{"compound": "the reaction HCOOH* → HCO* + OH* on Mo(321) precovered with 10.8 F per nm²", "system": "1.11 nm² cell", "method": "r²SCAN+rVV10//rev-vdW-DF2", "remark": "the same calculation in rev-vdW-DF2 missed its lab check on clean surfaces' barriers; the layer rearranges into a higher form than its reference, and a lower one may exist", "reverse Ea relative to isolated adsorbed products [eV]": 1.49}
{"compound": "reaction SiH3CH3* → CH3* + SiH3* on Co/Si-terminated CoSi(100) precovered with 1.9 (EtCp) per nm²", "system": "slab cell with a surface area of 1.56 nm²", "method": "r²SCAN+rVV10//rev-vdW-DF2", "remark": "the same calculation in rev-vdW-DF2 missed its lab check on clean surfaces' barriers; the slab's lower magnetic state isn't used", "reverse Ea relative to isolated adsorbed products [eV]": 1.26, "transition-state level on the energy profile, with the gas-phase reactant as zero [eV]": -0.34}
{"compound": "SiH3Cl* → SiH2Cl* + H* step on Si-terminated NbSi2(10-12) at a N(CH3)2 precoverage of 3.9 nm⁻²", "system": "slab cell with a surface area of 1.53 nm²", "method": "r²SCAN+rVV10//rev-vdW-DF2", "remark": "the same calculation in rev-vdW-DF2 missed its lab check on clean surfaces' barriers; the layer rearranges into a higher form than its reference, and a lower one may exist", "reverse Ea relative to isolated adsorbed products [eV]": 1.15}
{"compound": "H elimination from adsorbed Si3H8 to adsorbed SiH3SiH2SiH2 on Si-terminated PtSi(011) (lattice axes b < a < c) carrying 5.1 F/nm²", "system": "slab cell with a surface area of 1.58 nm²", "method": "r²SCAN+rVV10//rev-vdW-DF2", "remark": "the same calculation in rev-vdW-DF2 missed its lab check on clean surfaces' barriers", "reverse Ea relative to isolated adsorbed products [eV]": 0.42}
{"compound": "bond cleavage in HCOOH* to yield HCOO* and H* on Ru(0001) with an acetylacetonate adlayer of 2.5 ligands nm⁻²", "system": "1.59 nm² cell, acac: acetylacetonate", "method": "RPBE//rev-vdW-DF2", "remark": "the top lies below the separated reactants or products", "reverse Ea relative to isolated adsorbed products [eV]": 1.40}
{"compound": "CH3CH2I(ads) → CH3CHI(ads) + H(ads) on Ir(111) with 1.9 nm⁻² of preadsorbed hexafluoroacetylacetonate", "system": "1.61 nm² cell, hfac: hexafluoroacetylacetonate", "method": "RPBE//rev-vdW-DF2", "reverse Ea relative to isolated adsorbed products [eV]": 0.46}